DFT results

(10-10) Mo2TaN3 surface in P-31m, slab thickness = 12.9 Å | GAM (remark: doubtful: it includes the strain energy of another functional's geometry) | surface energy σ: 2.11 J/m2
(100) Fe2YGeP surface in I4mm, slab thickness = 5.8 Å | PBEsol (remark: doubtful) | surface energy σ: 2.32 J/m2
(100) V5Si surface in Cmmm, slab thickness = 4.1 Å | HSE06 (remark: doubtful: it includes the strain energy of another functional's geometry) | surface energy σ: 2.59 J/m2
Li2BaSiTe4 in I-42m, (100) surface, 3.7 Å film | r2SCAN+SOC (remark: doubtful: it includes the strain energy of another functional's geometry) | surface energy σ: 0.33 J/m2
(010) Al5Cu2NiIr2 surface in Amm2, slab thickness = 8.3 Å | HISS (remark: doubtful: it includes the strain energy of another functional's geometry) | surface energy σ: 1.58 J/m2
(10-11) titanium aluminide surface in R-3m, slab thickness = 10.0 Å | r2SCAN | surface energy σ: 1.53 J/m2
(110) Pd2NbZr3 surface in P4/mmm, slab thickness = 9.5 Å | HSE06 (remark: doubtful: it includes the strain energy of another functional's geometry) | surface energy σ: 1.70 J/m2
Y5GaAl4 in P4/mmm, (110) surface, 5.0 Å film | PBEsol | surface energy σ: 1.18 J/m2